Task: estimate the DD-RSH-CAM result for a neutral Cu antisite on the As site in Cu3KRb2As2 (R-3m) (supercell of 32 atoms).
Answer: calculated widest gap near the Fermi level 1.377 eV and calculated gap between filled and empty levels 1.377 eV

Q: What does BEEF-vdW give for an Ag-for-W substitution (15-fold site) in pentatungsten trisilicide (C2/c) (1 out of 20) (remark: doubtful: it includes the strain energy of another functional's geometry)?
A: The substitution energy is 2.0 eV.

Q: What does r2SCAN+SOC give for a neutral C vacancy (next to 2 Hf and 4 Ti) in ordered Hf0.5Ti1.5C (P-3m1) (supercell of 36 atoms)?
A: The density of states within about 0.4 eV of the Fermi level is 0.791 states/eV per atom.

Q: What does DFT (PBEsol) give for Cu substituting for Ni (site 3 of 7) in Pt3Ni7 (Pmm2) (1 in 28)?
A: The density of states within about 0.4 eV of the Fermi level is 1.486 states/eV per atom, the spin polarisation near the Fermi level is -46.93 %, the net spin moment of the cell is 19.94 μB and the largest spin moment on one atom is 0.709 μB.

Task: estimate the Stillinger-Weber (force field) result for the (0 1 0) face of Cd5SSeTe3 (Cm) (film thickness 8.9 Å).
Answer: surface energy 0.6 J/m2

Q: What does hybrid DFT (HSE06) give for the (010) surface of InAl2P2As (Cm) (6.0 Å film)?
A: The ionization potential is 5.9 eV.

Task: estimate the DFT (r2SCAN) result for a neutral Al antisite on the Cu site (next to 3 Ag, 6 Al, 2 Cu and 3 Ni) in Al2Cu4AgNi (R3m) (32-atom host supercell, chemical potentials taken from the elemental phases).
Answer: formation energy -0.7 eV

Task: estimate the r2SCAN+rVV10 result for a Zn-for-Co substitution (site 1 of 6) in CuNi7Co6 (P3m1) (Zn doping level: 4.17%).
Answer: density of states within about 0.4 eV of the Fermi level 0.882 states/eV per atom, spin polarisation near the Fermi level -67.96 %, net spin moment of the cell 60.54 μB and largest spin moment on one atom 1.984 μB